Simulation summary

Compound & Symmetry & Functional & Remark & Net magnetic moment [μB per atom] \\
\hline
Ga$_{2}$Ta$_{3}$C & P4$_{1}$32 & r2SCAN meta-GGA & - & 0.00 \\
Ti$_{3}$WP$_{6}$O$_{24}$ & R3 & r2SCAN meta-GGA & - & 0.00 \\
FeCuPb$_{2}$Sr$_{2}$O$_{6}$ & Pmc2$_{1}$ & r²SCAN+U & - & 0.00 \\
Mo$_{3}$Se$_{3}$Br & R-3 & r2SCAN meta-GGA & the magnetic order is undecided & 0.00 \\
NiAs-type ZrTe & - & r²SCAN+rVV10 & - & 0.00 \\
Co$_{2}$Zr & Fd-3m & GGA-PBEsol & - & 0.00 \\
ZnLiCl$_{3}$ & C2/m & r²SCAN+rVV10 & - & 0.00 \\
LiNaS & P4/nmm & r²SCAN+rVV10 & - & 0.00 \\
zincblende AgI & - & r2SCAN meta-GGA & - & 0.00 \\
CoSi3P3 & P21 & r2SCAN meta-GGA & - & 0.00 \\
In$_{2}$Li$_{3}$ & R-3m & r2SCAN meta-GGA & - & 0.00 \\
BiYCa$_{2}$O$_{6}$ & R3 & r2SCAN meta-GGA & - & 0.00 \\
AuNa$_{2}$K$_{3}$P$_{2}$ & P6$_{3}$/mmc & r²SCAN+rVV10 & - & 0.00 \\
CuYTe$_{2}$ & P2/m & r²SCAN+rVV10 & - & 0.00 \\
MoTl$_{2}$O$_{4}$ & C2 & r2SCAN meta-GGA & - & 0.00 \\
BiCsCl$_{4}$ & Cmc2$_{1}$ & r²SCAN+rVV10 & - & 0.00 \\
Sr$_{3}$Se$_{2}$O$_{9}$ & P6$_{3}$/mmc & r2SCAN meta-GGA & - & 0.00 \\
VAgP$_{2}$Te$_{6}$ & P1 & r²SCAN+rVV10 & the magnetic order is undecided & 0.20 \\
Y3InO6 & Ia-3 & r2SCAN meta-GGA & - & 0.00 \\
Hf11N12 & P-1 & GGA-PBEsol & - & 0.00 \\
PaNaO$_{3}$ & Pm-3m & r²SCAN+rVV10 & - & 0.00 \\
MgNiMnO4 & P4122 & r²SCAN+U & - & 0.14 \\
BeHg$_{4}$Se$_{5}$ & I-4 & HSE06 hybrid DFT & - & 0.00 \\
Ga31O45(BO3) & R3 & B3LYP & - & 0.00 \\